DFT results

| compound | symmetry | case | theory | calculated E$_g$ (direct) [eV] | E$_{strained}$ − E$_{unstrained}$ [meV/atom] | mean in-plane normal stress in the tension-positive convention [GPa] |
|---|---|---|---|---|---|---|
| In$_4$N$_2$PAs | I$\bar{4}$, No. 82 | -1.5% isotropic strain within the (001) plane | HSEsol | 0.534 | 3.268 | -1.778 |